crystal; symmetry; case; theory; mean atomic volume [Å³/atom]
Al5 As6 Ga1; Pmm2, no. 25; biaxial ε_∥ = -3%, (001) plane; PET-OMat-S+D3(BJ) (machine-learned potential); 22.1